According to r²SCAN+SOC, the Rh<sub>2</sub>YB<sub>2</sub>C(100) surface (I4/mmm) (7.5 Å slab) has a N(E) within ~0.2 eV of E<sub>F</sub> of 0.299 states/eV per atom. According to DFT (r2SCAN), a neutral niobium vacancy (site 2 of 2) in Al<sub>12</sub>WNb<sub>2</sub>Ti (Cmm2) (supercell size: 48 atoms) has a N(E) within ~0.4 eV of E<sub>F</sub> of 0.222 states/eV per atom. At the AM05 level, As substituting for O (site 8 of 9) in Ti5O9 (P-1) (1 in 18) shows a N(E) within ~0.4 eV of E<sub>F</sub> of 0.509 states/eV per atom, a M<sub>tot</sub> per cell of 0.075 μ_B and a largest on-site spin moment of 0.020 μ_B. At the hybrid DFT (HSE06) level, the Ga<sub>3</sub>ZnY<sub>4</sub>(010) surface (Imm2) (10.7 Å slab) shows a WF of 3.38 eV. At the hybrid DFT (HSE06) level, a scandium-on-yttrium substitution (12-fold site) in InCuY<sub>4</sub> (P2<sub>1</sub>/m) (1 out of 16) shows a N(E) within ~0.4 eV of E<sub>F</sub> of 0.624 states/eV per atom. According to DFT (LDA), the neutral hydrogen interstitial in Ag<sub>3</sub>PO<sub>4</sub> (trisilver phosphate) (R3c) (relative to the pure elements, supercell of 32 atoms) (remark: doubtful: it includes the strain energy of another functional's geometry) has a ΔE<sub>f</sub> of -0.07 eV. At the DFT (r2SCAN) level, GaAlO3 (R3c) shows an elastic modulus C<sub>44</sub> of 118.7 GPa, a ν (Hill average) of 0.269, a polycrystalline longitudinal elastic wave velocity v<sub>l</sub> of 8.946 km s⁻¹, a transverse elastic wave velocity in the polycrystal of 5.030 km s⁻¹ and a θ<sub>D</sub> from the mean sound velocity of 799.2 K. At the TASK level, the SnHfS<sub>3</sub>Se(110) surface (Imm2) (15.6 Å slab) shows a valence band maximum below the vacuum level of 6.30 eV.